Computed values

DFT-HSE06 run on orthorhombic Bi₂ScRbCs₂ (#72) finished: computed energy gap = 1.07 eV
DFT-HSE06 run on monoclinic TiZr₂In₂S₆ (#12) finished: computed energy gap = 0.00 eV
DFT-HSE06 run on hexagonal MgK₆O₄ (#186) finished: computed energy gap = 3.14 eV
DFT-HSE06 run on monoclinic C₈H₅CrNO₃ (#14) finished: computed energy gap = 3.89 eV